First-principles data

| Formula | Space group | Case | Theory | Remark | Result |
|---|---|---|---|---|---|
| gaseous BCl(OtBu) | - | name: (tert-butoxo)chloroboron | binary-encounter-Bethe (BEB) theory on G0W0 levels//ωB97X-D3(BJ) | not checked against measurements | total electron-impact ionization cross section at 70 eV 18.0 Å²; total electron-impact ionization cross section at 100 eV 17.5 Å²; total electron-impact ionization cross section at 200 eV 13.9 Å²; total electron-impact ionization cross section at 500 eV 8.17 Å²; total electron-impact ionization cross section at 1000 eV 4.95 Å² |
| wurtzite AlN | P63mc | Li on Al's site next to O on N's site, charge -1, atom: Li with 3 N at 1.98 to 2.01 Å and 1 O at 2.18 Å, part of the defect | r2SCAN | - | Bader charge of Li (ground state) 0.83 e |
| Ir(acac)3* → Ir(acac)2* + acac* step on iridium (111) bearing 3.1 adsorbed C$_{2}$H$_{5}$ per nm² | - | 1.61 nm² cell, acac: acetylacetonate | harmonic transition-state theory on RPBE//rev-vdW-DF2 | any barrier to entering the layer is left out; DFT didn't follow the whole path; may be too fast, as any rise to the separated fragments isn't counted | log10 of the reaction probability per collision from the gas (300 °C, if the layer doesn't block it) -55.4 |
| clean InP(001)-(2×4) mixed-dimer reconstruction | - | reaction Bi(CH3)3(g) → Bi(CH3)2* + CH3* (dissociative adsorption; Bi(CH3)2 goes to the In atom and CH3 to the P atom) at the two atoms of one dimer (bare In and bare P), A$_{cell}$ = 2.77 nm² | HSE06-D3(BJ)//r2SCAN+rVV10 | its k-points omit Γ, so the gap may be too wide | calculated gap of the thin slab with its surface states (before the step) 1.69 eV; highest occupied level of the slab (before the step, relative to vacuum) -4.76 eV; lowest unoccupied level of the slab (before the step, relative to vacuum) -3.08 eV; calculated gap of the thin slab with its surface states (at the transition state) 1.29 eV; calculated gap of the thin slab with its surface states (with the products adsorbed) 1.64 eV |
| Ti-for-Ru substitution in amorphous Ru$_{50}$Ti$_{50}$ | - | average over sites | r2SCAN | this method missed its lab check; a learned potential made the glass; only 2 sites gave a value; sites were chosen for an easy hop of the host's atom | activation energy of the vacancy hop relative to Ru's own (barrier difference less binding) 0.26 eV |
| one Hf atom on free-standing monolayer 1T-TiS2 with one S vacancy in the upper face | - | - | r2SCAN+rVV10 | this method missed its lab check; the atom pulls one of the sheet's from its place | binding energy (at its deepest site, against the free atom, positive if bound) 6.54 eV; energy relative to the free atom (at the transition state for passing through) -5.30 eV; energy relative to bulk Hf (at its deepest site) 0.15 eV; energy relative to bulk Hf (at the transition state for passing through) 1.39 eV; energy relative to an adatom on the pristine sheet (at its deepest site) 0.16 eV; energy relative to an adatom on the pristine sheet (at the transition state for passing through) 1.39 eV |
| fluorinated anatase TiO2(101), with 5.2 terminal F and 5.2 bridging F per nm², after replacing 0.9 O per nm² by 2 F each | - | 1.16 nm² cell | r2SCAN+rVV10 | a rebuilt layer, which a real surface needn't reach; from a provisional projection | mean ICOHP of the intact back bonds to F, O before the modification (surface Ti bonded to 1 F of the added atoms) -4.15 eV; mean ICOHP of the intact back bonds to F, O after the modification (surface Ti bonded to 1 F of the added atoms) -4.37 eV |
| HfZrO$_{4}$ (HZO) | Pc | oxygen divacancy, O sites coordinated by 2 Hf + 1 Zr (mean bond 2.11 Å) and by 2 Hf + 2 Zr (mean bond 2.19 Å), magnetic moment 0 μB for q = +2 and 1 μB for q = +1 | HISS | - | mass-weighted displacement ΔQ between the charge states (+2/+1) 3.72 amu^½ Å; largest displacement of an atom between the charge states (+2/+1) 0.33 Å |
| gaseous Hf(OiPr)3 | - | name: triisopropoxohafnium | G0W0@ωB97X-D3(BJ)//ωB97X-D3(BJ) | not checked against measurements | binding energy of occupied level 1 (counted from the highest, with levels of like energy grouped) 6.0 eV; binding energy of occupied level 2 (counted from the highest, with levels of like energy grouped) 9.9 eV; binding energy of occupied level 3 (counted from the highest, with levels of like energy grouped) 10.1 eV; binding energy of occupied level 4 (counted from the highest, with levels of like energy grouped) 10.4 eV; binding energy of occupied level 5 (counted from the highest, with levels of like energy grouped) 12.8 eV; binding energy of occupied level 6 (counted from the highest, with levels of like energy grouped) 13.4 eV |
| gaseous BCl2(OPh) | - | name: dichloro(phenoxy)borane | G0W0@ωB97X-D3(BJ)//ωB97X-D3(BJ) | not checked against measurements | binding energy of occupied level 24 (counted from the highest, with levels of like energy grouped) 33.0 eV |
| SiBCN (amorphous, 8 at% H, model formula Si$_{28}$B$_{24}$N$_{54}$C$_{8}$H$_{10}$) | - | reaction B-C + CH3OH → B-OCH3 + H-C of one molecule with one B-C bond, avg. over 3 typical bond sites | r2SCAN+rVV10 | barely checked against measurements; the glass is a bond-switching model; this glass's gap and easiest reactions may be those of defects; probably about 0.2 eV too low, to judge by coupled cluster on molecules; many such bonds gave no path | transition-state energy (relative to the free gas and the empty glass) 1.79 eV |
| surface step cyclo-CCHCH$_{2}$CH$_{2}$CHCHCHCH* → cyclo-CCHCH$_{2}$CHCHCHCHCH* + H* on θ-CuAl$_{2}$(101) (Al/Cu termination) | - | - | r2SCAN+rVV10//rev-vdW-DF2 | the same calculation in rev-vdW-DF2 missed its lab check; the barrier may be too low, as DFT didn't follow the whole path | activation barrier from the adsorbed reactant 1.33 eV |
| amorphous In-Ga-Zn oxide (In:Ga:Zn = 2:3:1) | - | In atom (bonded to 6 O; 3.93 Å from the defect) at an O vacancy holding one H (charge -1; as H on metal; the missing O was bonded to 2 In, 1 Ga and 1 Zn; nearest metals In at 1.7 Å, Zn at 2.2 Å, Ga at 2.3 Å, In at 3.1 Å and Ga at 3.4 Å) | r2SCAN | not checked against measurements; a learned potential made the glass; it may ionize in a larger cell; metals trap two of the electrons, and in HSE06 such forms are almost never as stable as charge +1; without the cell's charged background, about 0.2 eV higher per unit of positive charge; with the core hole its sign may differ | initial-state In 1s binding-energy shift (relative to its element's mean in the defect-free film) 0.25 eV; initial-state In 1s binding-energy shift (relative to the same atom without the defect) 0.24 eV |
| amorphous ternary oxide containing indium and gallium in a mole ratio of 2 to 1 | - | O atom (bonded to 2 In and 2 Ga; 3.97 Å from the defect) at an O vacancy (charge 0; the missing O was bonded to 1 In and 2 Ga; nearest metals Ga at 1.5 Å, In at 2.1 Å, Ga at 2.1 Å, In at 3.0 Å and In at 3.5 Å) | r2SCAN | not checked against measurements; a learned potential made the glass; with the core hole its sign may differ | initial-state O 1s binding-energy shift (relative to its element's mean in the defect-free film) 0.07 eV; initial-state O 1s binding-energy shift (relative to the same atom without the defect) 0.11 eV |
| Ti_4 supported on β-Si$_{3}$N$_{4}$ (10-10) with 4.5 NH$_{2}$ per nm² and 4.5 NH per nm² | - | not reacted with the substrate | HSE06+D3(BJ)//r2SCAN+rVV10 | the same calculation in r2SCAN+rVV10 missed its lab check; may include a change of the surface itself; rests on an intact structure that is metastable against reacting with the surface; the flat form isn't level | energy of the heaped or upright form less the flat-lying form -0.20 eV |
| the first transition state in the aqueous cleavage of the Si-H bond of SiH(OH)2-H by F⁻ | - | 3 further explicit waters, etchant at 1 mol/L, associative path; at this point: Si-F forms | ωB97M-V/SMD//B3LYP-D4 | - | Si-H Wiberg bond order (bond to the leaving group) 0.86; intrinsic atomic orbital charge on the central Si 1.39 e; intrinsic atomic orbital charge on the leaving H -0.22 e; Si-F Wiberg bond order (forming bond) 0.12 |